Simulation summary

compound	symmetry	functional	result
Ne63Li	Fm-3m, No. 225	harmonic phonons (r2SCAN+rVV10, with PBEsol's Born charges)	r2SCAN-calculated lowest optical vibrational frequency at Γ (minus sign for imaginary modes) 24 cm⁻¹; highest q = 0 phonon frequency from the analytic part of the r2SCAN dynamical matrix 151 cm⁻¹; largest imaginary phonon frequency (r2SCAN, given as negative, 0 if none) 0 cm⁻¹; highest r2SCAN phonon frequency 151 cm⁻¹; average phonon frequency ⟨ω⟩ calculated with r2SCAN 72 cm⁻¹; ratio of upper to lower edge energy of the lowest-energy phonon gap with the r2SCAN meta-GGA (taken as 1 if gapless) 1.14
La2Pt4Al3	Cmce, No. 64	r2SCAN	cell volume per atom 19 Å³ per atom
MgB12C2	Pm	r2SCAN	net magnetization 0.0 μB per atom
ordered Sr0.25Ca0.75VP2O8	C2/m, No. 12	r2SCAN+U	E_form -2.8 eV atom⁻¹